DFT results

MACE-MPA-0 (machine-learned potential) run on AgGaHg₂Te₄ [I4̄, #82] finished: stiffness matrix element C44 = 19.17 GPa, νH = 0.331, isotropic aggregate VP = 2.818 km/s, polycrystalline shear wave velocity = 1.415 km/s, elastic-constant Debye temperature TD = 145.1 K
Tersoff (force field) run on wurtzite BeO, +5.4% shear strain between [11-20] and [1-100] finished: energy relative to the unstrained structure = 12.23 meV/atom, shear stress τ = 9.741 GPa
DFT-LDA run on As2S2Se [Pnnm] (remark: doubtful: the gap is so narrow that the bands may be crossed or inverted) finished: calculated VBM–CBM gap = 0.06 eV; vs measured: As2S2Se (amorphous): optical gap 1.79 eV (298 K, glass; edge at 15% transmission, 0.178 cm thick (absorption about 8 cm-1), optical transmission)
B3LYP run on B₃InN₄ [Cm, #8] finished: calculated Eg^dir = 1.881 eV